First-principles data

Within PBEsol, YAsTe (Pnma) is found to have a formation energy of -1.2 eV/atom.

Ca4Mg3Cd (Im-3m) was studied in r2SCAN+SOC, where its formation energy equals -0.1 eV/atom.

ZrMoSe4 (Cm) was studied in r2SCAN+D3(BJ), where its formation energy equals -1.0 eV/atom.

Co2LiGe (Fm-3m) was studied in HSE06 (remark: doubtful: it includes the strain energy of another functional's geometry), where its formation energy equals 0.0 eV/atom.

Within HSE06, BaAlSnH (P3m1) is found to have a formation energy of -0.6 eV/atom.

Within HSE06, Ba2Mg2BiSbH2 (P4mm) (periodic 1/1 multilayer) is found to have a formation energy of -0.8 eV/atom.

Within r2SCAN, TaAlSi (P21/m) (4 + 4 superlattice) is found to have a formation energy of -0.3 eV/atom.

Ba2PtCuBiSb (P3m1) (periodic 2/2 multilayer) was studied in PBEsol, where its formation energy equals -0.7 eV/atom.

Within PBEsol, V6AlGa (P-4m2) (periodic 2/2 multilayer) is found to have a formation energy of -0.2 eV/atom.

Within r2SCAN, BaFeCoP2 (I-4m2) is found to have a formation energy of -0.8 eV/atom.

Within PET-OMat-S (machine-learned potential), Co2AlGaGe2 (P21/c) (2 + 2 superlattice) is found to have a formation energy of -0.3 eV/atom.

Ru2P2SeS (Pc) (2 + 2 superlattice) was studied in PBEsol, where its formation energy equals -0.6 eV/atom.

MgCdTe2 (P4/mmm) was studied in HSE06 (remark: doubtful: it includes the strain energy of another functional's geometry), where its formation energy equals -0.7 eV/atom.

Mg2YGe2 (I4/mmm) was studied in PBEsol, where its formation energy equals -0.5 eV/atom.

Within PBEsol, FePtCo2Mn4Pd4 (P1) (2 + 2 superlattice) (remark: not the ground state; doubtful) is found to have a formation energy of 0.1 eV/atom.

Within PET-OMat-S (machine-learned potential), PuIr3B2 (P6/mmm) is found to have a formation energy of -0.6 eV/atom.

BaSrFeRuO6 (F-43m) (periodic 1/1 multilayer) was studied in r2SCAN (remark: not the ground state), where its formation energy equals -2.2 eV/atom.

V2CoIrNi2Si6 (Pm) (periodic 1/1 multilayer) was studied in rMS-RPBEl (remark: doubtful: it includes the strain energy of another functional's geometry), where its formation energy equals -0.4 eV/atom.

Hf2InC (R-3m) was studied in PBEsol, where its formation energy equals -0.8 eV/atom.

In4AlBP2Bi4 (C222) (periodic 1/1 multilayer) was studied in LDA, where its formation energy equals 0.2 eV/atom.

YSiGe (P6/mmm) (periodic 1/1 multilayer) was studied in r2SCAN+D3(BJ)+SOC, where its formation energy equals -0.6 eV/atom.

CaLaCu2Si4 (Amm2) was studied in r2SCAN, where its formation energy equals -0.5 eV/atom.

Within PBEsol, Co2HfSi2 (I4/mmm) is found to have a formation energy of -0.8 eV/atom.

Within BEEF-vdW, CeSeCl (P4/nmm) (remark: doubtful: it includes the strain energy of another functional's geometry) is found to have a formation energy of -2.1 eV/atom.

Within optB88-vdW, Ba2Ca2Mg3Cd (Cmm2) (periodic 2/2 multilayer) (remark: doubtful: it includes the strain energy of another functional's geometry) is found to have a formation energy of -0.2 eV/atom.

LiNaTaNbSe6 (Amm2) (periodic 2/2 multilayer) was studied in AM05 (remark: doubtful: it includes the strain energy of another functional's geometry), where its formation energy equals -0.6 eV/atom.

Within LDA, SrPb2 (P-3m1) is found to have a formation energy of -0.5 eV/atom.

Within SevenNet-0 (machine-learned potential), CoSnPb (P4/nbm) (periodic 2/2 multilayer) is found to have a formation energy of 0.1 eV/atom.

Within LDA, CuSbTe2 (R-3m) (remark: doubtful: it includes the strain energy of another functional's geometry) is found to have a formation energy of 0.4 eV/atom.

CuCrTe2 (R-3m) was studied in MACE-MPA-0 (machine-learned potential), where its formation energy equals 0.0 eV/atom.

Within PBEsol, YNi2Sb (P6_3/mmc) is found to have a formation energy of -0.6 eV/atom.

NbPtSe3Te (P3m1) was studied in rVV10, where its formation energy equals -0.4 eV/atom.